* am-HfO₂ with a surface OH concentration of 6.7 per nm², surface Hf atom (bonded to 6 O, and to O of the adsorbate; 3.2 Å below the adsorbate-free surface's top heavy atom) beside intact adsorbed EtCOOH, surface concentration Γ = 0.84 nm⁻²: r2SCAN on r2SCAN+rVV10 geometries (remark: one small patch, and a learned potential made the glass) ground-state QTAIM charge of Hf 2.64 e, Hf Bader charge (core-hole state, incl. hole charge) 2.79 e